First-principles data

When MoAlB MAB phase is calculated with PBEsol, the N(E) within ~0.2 eV of E$_{F}$ is 0.236 states/eV per atom.

When a (001) slab of Cu$_{2}$MnSn (Cmcm, orthorhombic) (6.5 Å thin film) is calculated with r2SCAN, the N(E) within ~0.2 eV of E$_{F}$ is 0.392 states/eV per atom and the largest on-site spin moment is 4.110 μ_B.

When a (100) slab of MnCoSi (Pnma, orthorhombic) (11.2 Å thin film) is calculated with LDA, the N(E) within ~0.2 eV of E$_{F}$ is 0.918 states/eV per atom, the spin polarization P close to the Fermi level is -17.28 % and the largest on-site spin moment is 3.232 μ_B.

When a (100)-oriented film of ordered PtGe$_{0.5}$Si$_{0.5}$ (approximately 7 Å thick, indexed in the ordered unit cell, with Ta on the outermost Ge sites) is calculated with LDA, the N(E) within ~0.2 eV of E$_{F}$ is 0.449 states/eV per atom.

We ran PBE on a (010) slab of Nb$_{3}$CN$_{2}$ (Immm, orthorhombic) (6.6 Å thin film) and found that its N(E) within ~0.2 eV of E$_{F}$ is 0.634 states/eV per atom.

We ran WC on a (100) slab of Co$_{2}$HfSi$_{2}$ (I4/mmm, tetragonal) (7.5 Å thin film) and found that its N(E) within ~0.2 eV of E$_{F}$ is 1.006 states/eV per atom.

We ran r²SCAN+rVV10 on IrCoGeSi (P2$_{1}$, monoclinic) and found that its N(E) within ~0.2 eV of E$_{F}$ is 0.311 states/eV per atom.

When PdNi (R-3m, rhombohedral) is calculated with PW91, the N(E) within ~0.2 eV of E$_{F}$ is 1.537 states/eV per atom, the mean Fermi speed is 2.948 10⁵ m/s, the spin polarization P close to the Fermi level is -78.86 % and the largest on-site spin moment is 0.822 μ_B.

We ran WC on the (10-10) surface of hcp Ag (P63/mmc) (4.9 Å film) (remark: doubtful) and found that its N(E) within ~0.2 eV of E$_{F}$ is 0.256 states/eV per atom.

When a (101) slab of RhPb$_{2}$ (I4/mcm, tetragonal) (11.0 Å thin film) is calculated with PBE, the N(E) within ~0.2 eV of E$_{F}$ is 0.628 states/eV per atom.

When a (311)-oriented film of palladium (thickness ~10 Å, Fe replacing the outermost Pd atoms) is calculated with PBE, the N(E) within ~0.2 eV of E$_{F}$ is 1.083 states/eV per atom, the spin polarization P close to the Fermi level is -47.42 % and the largest on-site spin moment is 3.230 μ_B.

When HfSeTe (P3m1, trigonal) is calculated with rSCAN, the N(E) within ~0.2 eV of E$_{F}$ is 0.144 states/eV per atom.

We ran RPBE on a (010) slab of ZrTaMo (Cmmm, orthorhombic) (13.9 Å thin film) and found that its N(E) within ~0.2 eV of E$_{F}$ is 1.310 states/eV per atom.

We ran vdW-DF2 on a (110) slab of potassium (Im-3m, cubic) (14.8 Å thin film) and found that its N(E) within ~0.2 eV of E$_{F}$ is 0.698 states/eV per atom.

We ran PBE on a two-dimensional (2D) nanosheet of niobium dioxide (P6$_{3}$/mmc, hexagonal) (1 ML) and found that its N(E) within ~0.2 eV of E$_{F}$ is 0.720 states/eV per atom.

We ran LDA on PtPdTe$_{4}$ (C2/m, monoclinic) and found that its N(E) within ~0.2 eV of E$_{F}$ is 0.449 states/eV per atom.